DFT results

Al (R-3m, rhombohedral) | HSE06 | lowest optical phonon frequency at Γ (imaginary shown as negative) 18.81 1/cm
Heusler ZrPd2Al (Fm-3m), +1% biaxial strain in the (001) plane | PBEsol | lowest optical phonon frequency at Γ (imaginary shown as negative) 65.56 1/cm
Cu3NiAl8 intermetallic (Pm-3m, cubic) | HSE06 | lowest optical phonon frequency at Γ (imaginary shown as negative) 157.4 1/cm
AlGa5P4Sb2 (Pmm2, orthorhombic) | PBEsol | lowest optical phonon frequency at Γ (imaginary shown as negative) 48.45 1/cm
SrAuCuGe2 (I-4m2) | PBEsol | lowest optical phonon frequency at Γ (imaginary shown as negative) 23.63 1/cm | phonon-induced electrical resistivity parallel to the basal plane at room temperature 23.30 micro-ohm cm | e-ph resistivity at room temperature (I ∥ c) 11.33 micro-ohm cm | electron-phonon mass enhancement parameter λ 0.491 | average distance an electron travels between collisions at room temperature 8.129 nm
KNbS3 (R-3) | PBEsol | lowest optical phonon frequency at Γ (imaginary shown as negative) 72.54 1/cm
magnesium niobium sulfide Mg2Nb2S7 (C2/m, monoclinic) | SevenNet-0 (machine-learned potential) | lowest optical phonon frequency at Γ (imaginary shown as negative) 28.42 1/cm
magnesium zinc oxide Mg5Zn2O7 (I4/mmm, tetragonal) | rigid-ion Morse (force field) | lowest optical phonon frequency at Γ (imaginary shown as negative) 90.24 1/cm
HgGeSb2 (R-3m, rhombohedral), in the unit cell of InGeSb2 | r2SCAN | lowest optical phonon frequency at Γ (imaginary shown as negative) 67.95 1/cm
AuGe2SiP4 (Fmm2) | SevenNet-0 (machine-learned potential) | lowest optical phonon frequency at Γ (imaginary shown as negative) 49.30 1/cm
hexagonal diamond Sn (P63/mmc), -1.5% biaxial strain in the (0001) plane, other dimensions held | PBEsol | lowest optical phonon frequency at Γ (imaginary shown as negative) 23.91 1/cm
w-BN, applied [11-20]–[1-100] shear of +2.25% | HSE06 | lowest optical phonon frequency at Γ (imaginary shown as negative) 486.6 1/cm
GaInB2N4 (I-42m, tetragonal) | r²SCAN+D3(BJ) | lowest optical phonon frequency at Γ (imaginary shown as negative) 210.9 1/cm | direction-averaged optical dielectric constant 5.847 | polarization-averaged long-wavelength refractive index 2.418 | Δn (ne − no) 0.114
strontium zinc phosphide SrZnP (C2/m, monoclinic), in the unit cell of CaZnP | HSE06 | lowest optical phonon frequency at Γ (imaginary shown as negative) 112.5 1/cm
LaLiOS (P4/nmm, tetragonal) | PBEsol | lowest optical phonon frequency at Γ (imaginary shown as negative) 90.06 1/cm | mean κ_lat (T = 300 K) 8.368 W m-1 K-1 | lattice thermal conductivity κ⊥ (normal to c) at room temperature 10.87 W m-1 K-1 | orientation-averaged phonon thermal conductivity at room temperature for isotopically pure material 8.556 W m-1 K-1
Al3In3NP5 (P3m1, trigonal), at a pressure of 3 GPa | GFN1-xTB (tight binding) | lowest optical phonon frequency at Γ (imaginary shown as negative) 26.10 1/cm
Rb2Mg2PSb (P4mm) | r2SCAN | lowest optical phonon frequency at Γ (imaginary shown as negative) 63.74 1/cm | mean κ_lat (T = 300 K) 2.326 W m-1 K-1 | lattice thermal conductivity κ⊥ (normal to c) at room temperature 3.046 W m-1 K-1 | lattice thermal conductivity κL along c at room temperature 0.885 W m-1 K-1 | orientation-averaged phonon thermal conductivity at room temperature for isotopically pure material 2.361 W m-1 K-1
TiPtSi (P63mc) | PET-OMat-S (machine-learned potential) | lowest optical phonon frequency at Γ (imaginary shown as negative) 85.81 1/cm
Zr3Sb2O3 (Cmcm, orthorhombic) | SevenNet-l3i5 (machine-learned potential) (remark: doubtful: it relaxed to a cell whose proportions differ from the given one's by over 8%) | lowest optical phonon frequency at Γ (imaginary shown as negative) -78.40 1/cm
ZrVRu2 intermetallic (P4/mmm, tetragonal) | LDA | lowest optical phonon frequency at Γ (imaginary shown as negative) 90.60 1/cm
Ti2WAl3 intermetallic (Cmmm, orthorhombic) | PET-OMAD-S (machine-learned potential) | lowest optical phonon frequency at Γ (imaginary shown as negative) 176.1 1/cm
HfTa2 (P6/mmm) | r2SCAN | lowest optical phonon frequency at Γ (imaginary shown as negative) -60.99 1/cm
Ir2Cu5 intermetallic (C2/m, monoclinic) | PET-OMAD-S (machine-learned potential) | lowest optical phonon frequency at Γ (imaginary shown as negative) 101.7 1/cm
Pd5Sn7 intermetallic (I4mm, tetragonal), uniaxially strained by -1.5% along [100] | PBEsol | lowest optical phonon frequency at Γ (imaginary shown as negative) 55.71 1/cm
Cs3LuBrCl5 (P1) | HSE06 | lowest optical phonon frequency at Γ (imaginary shown as negative) 16.20 1/cm
chromium silicide CrSi2 (Fddd, orthorhombic) | HSE06 | lowest optical phonon frequency at Γ (imaginary shown as negative) 187.6 1/cm
CuAgPS4 (I-4, tetragonal), (001)-plane biaxial strain: -3% | r2SCAN | lowest optical phonon frequency at Γ (imaginary shown as negative) 50.00 1/cm
HfTaAl2 intermetallic (Cmmm, orthorhombic), in the unit cell of TiTaAl2 | r2SCAN | lowest optical phonon frequency at Γ (imaginary shown as negative) 85.12 1/cm | electron-phonon mass enhancement parameter λ 0.514 | average distance an electron travels between collisions at room temperature 8.429 nm
zirconium molybdenum nitride ZrMo2N (P4/nmm, tetragonal) | PET-OMAD-S (machine-learned potential) | lowest optical phonon frequency at Γ (imaginary shown as negative) 96.26 1/cm
niobium platinum germanide NbPtGe (P21/m, monoclinic) | PET-OMat-S (machine-learned potential) | lowest optical phonon frequency at Γ (imaginary shown as negative) 84.71 1/cm
spinel GeSi2N4, at a pressure of 2.5 GPa | r2SCAN | lowest optical phonon frequency at Γ (imaginary shown as negative) 267.8 1/cm | mean κ_lat (T = 300 K) 94.61 W m-1 K-1 | orientation-averaged phonon thermal conductivity at room temperature for isotopically pure material 104.9 W m-1 K-1
Na2K4PSb (P-6m2, hexagonal) | PBEsol | lowest optical phonon frequency at Γ (imaginary shown as negative) 54.22 1/cm